Simulation summary

Within DFT (LDA), a neutral H_{i} center in trigonal elemental selenium (P3_221, #154) (27 atoms per supercell) (remark: doubtful) is found to have a total magnetization of the cell of 0.111 Bohr magnetons and a maximum local spin moment of 0.021 Bohr magnetons.

A neutral V_{Si} center in hafnon (hafnium(IV) silicate) (36 atoms per supercell) was studied in r2SCAN+D3(BJ), where its total magnetization of the cell equals 4 Bohr magnetons and its maximum local spin moment equals 0.813 Bohr magnetons.

N substituting for O in alpha-quartz SiO2 (P3221) (1 in 18) was studied in DFT-PBEsol, where its total magnetization of the cell equals 1 Bohr magnetons and its maximum local spin moment equals 0.535 Bohr magnetons.

Within DFT (LDA), a neutral H_{i} center in Ge4Si (P-1, #2) (30 atoms per supercell) (remark: doubtful) is found to have a total magnetization of the cell of 0.000 Bohr magnetons and a maximum local spin moment of 0.000 Bohr magnetons.